Simulation summary

InAsS₄ (space group #82), Zn-for-In substitution (Zn_{In}), 1 in every 5 substituted / vdW-DF-C09 (remark: doubtful: it includes the strain energy of another functional's geometry) / ΔE_sub 0.8 eV
CuAu₃In₈ (space group #89) / r2SCAN meta-GGA / mean atomic volume 22 Å3/atom
Rb5CuBiSb (space group R3m) / HSE06 hybrid DFT / calculated E_g 1.0 eV
(101) Ba₃Ti₂O₆ surface (space group #139), 7.8 Å thick / PBEsol+DMFT / largest local d moment surviving at long times in the paramagnet 0.895 Bohr magnetons / maximum instantaneous local moment of a d shell 1.381 Bohr magnetons
MgZnAl4O8 (space group R3m), S substituting for O (next to 2 Al, 1 Mg and 1 Zn), 1 in 16 / DFT-LDA (remark: doubtful: it includes the strain energy of another functional's geometry) / ΔE_sub 5.4 eV
Ag2GeTe3 (space group Imm2) / r²SCAN+SOC / N(E) within ~0.2 eV of E_F 0.163 states/eV per atom
BaAg₃In, (100) thin film, thickness: approx. 8 Å / DFT (PBEsol) / N(E) within ~0.2 eV of E_F 0.597 states/eV per atom
In2Ga2P3As (space group P3m1), (11-20) surface, 4.0 Å film / r2SCAN meta-GGA / E_surf 0.5 J/m²